First-principles data

At the r2SCAN level, orthorhombic Sr₃LaAl₈ in Pmm2 shows a shear elastic modulus of 36 GPa and an elastic modulus (E) of 87 GPa.

At the r2SCAN level, hexagonal Mg₁₄ZnSn in P6̄m2 shows a compression modulus of 43 GPa.

At the r2SCAN level, KTiON in Pca21 shows a mass per unit volume of 2.97 g/cm3 and an atomization energy per atom of 5.29 eV atom⁻¹.

At the r2SCAN level, MoSb2O8 in P21 shows an enthalpy of formation of -1.6 eV atom⁻¹.

According to r2SCAN, the monoclinic FeSi (201) surface in C2/m has a specific surface energy of 1.9 J m-2.

At the r²SCAN+rVV10 level, the (11-20) surface of Nb3AsS3 in P63/m shows a WF of 4.9 eV.

At the r2SCAN level, rhombohedral Sc₂Hf₃Ir₃Cu₂Sn₂Sb₃ in R3m shows a volume per atom of 20 Å^3/atom.

According to r2SCAN, trigonal La₄Be₆₁Si₆ in P3 has a volume per atom of 10 Å^3/atom.

According to r2SCAN, the cubic CaMgGe₃ (310) surface in Pm3̄n (remark: perhaps lowered by a distortion) has a specific surface energy of 0.4 J m-2.

According to r2SCAN, hexagonal Ca₄Al₂Sb₂Se₃ in P6₃/mmc has a mass per unit volume of 3.85 g/cm3, a ΔE vs. competing phases of 24 meV per atom and an atomization energy per atom of 4.07 eV atom⁻¹.

According to r2SCAN, cubic MnRuOsSn in F4̄3m has a mass per unit volume of 12.85 g/cm3, an atomization energy per atom of 5.26 eV atom⁻¹ and a total DOS at the Fermi energy of 0.61 per eV per atom.

At the r²SCAN+rVV10 level, CsRb(SH)(SeH) in P4 shows a self-trapped hole level depth of 1.82 eV and an energy gain upon hole self-trapping of 0.49 eV.